Simulation summary

r2SCAN+rVV10 run on cubic InAs(110)/rhombohedral AlF₃(11-20) junction finished: work of interfacial separation = 0.54 J/m², shortest interatomic distance across the interface = 2.19 angstrom, interface dipole Δ = -1.87 eV
r2SCAN+rVV10 run on cubic YPt₃(100)/monoclinic V₂Se₉(110) junction (remark: this method failed a lab check: work of separation) finished: work of interfacial separation = 2.15 J/m²
r2SCAN+rVV10 run on cubic AlSb(110)/pyrochlore La₂Zr₂O₇(110) junction finished: work of interfacial separation = 0.82 J/m², shortest interatomic distance across the interface = 1.76 angstrom, interface dipole Δ = 1.60 eV
r2SCAN+rVV10 run on hexagonal CdS(11-20)/monoclinic Nb₂O₅(111) junction finished: work of interfacial separation = 0.57 J/m², shortest interatomic distance across the interface = 2.23 angstrom, interface dipole Δ = -0.24 eV
r2SCAN+rVV10 run on Fm-3m SrCl2(111) on I41/a SrAu2O4(110) finished: work of interfacial separation = 1.09 J/m², shortest interatomic distance across the interface = 2.31 angstrom, interface dipole Δ = 0.37 eV
r2SCAN+rVV10 run on orthorhombic Cu₂SnTe₃(010)/tetragonal BaHfN₂(001) junction (remark: this method failed a lab check: work of separation) finished: work of interfacial separation = 0.78 J/m²
r2SCAN+rVV10 run on monoclinic La₂Si₂O₇(011)/cubic SiGe(110) junction finished: work of interfacial separation = 0.77 J/m², shortest interatomic distance across the interface = 1.70 angstrom, interface dipole Δ = -2.27 eV
r2SCAN+rVV10 run on tetragonal Ir₃Si(001)/hexagonal Nb₃Te₄(10-10) junction finished: work of interfacial separation = 2.39 J/m², shortest interatomic distance across the interface = 2.58 angstrom, work function of Ir₃Si minus that of Nb₃Te₄ = 1.75 eV